DFT (r2SCAN) predicts that Zr substituting for Si in HfSiO4 (I4_1/amd, #141) (remark: this charge state isn't settled) has a Bader charge of the Zr atom (defect charge +3) of 2.58 e, a Bader charge of the Zr atom (defect charge 0) of 2.54 e, a Bader charge of the Zr atom (defect charge -2) of 2.29 e and a Bader charge of the Zr atom (defect charge -4) of 1.71 e.